First-principles data

| Crystal | Symmetry | System | Theory | Surface energy [J/m^2] |
|---|---|---|---|---|
| Sc3Ru2Ni(110) slab | P4/mmm | 4.5 Å film | DFT-PBEsol | 1.90 |
| KInS(001) slab | Cmcm | 6.0 Å film | DFT-PBEsol | 0.23 |